r2SCAN gives YNi3Ga2 [P-62m] a Fermi-level DOS projected onto Y 4d orbitals (per eV per Y atom) of 0.61, a Fermi-level DOS projected onto Ni 3d orbitals (per eV per Ni atom) of 0.58, a Fermi-level DOS projected onto Ga 4s orbitals (per eV per Ga atom) of 0.044 and a Fermi-level DOS projected onto Ga 4p orbitals (per eV per Ga atom) of 0.41.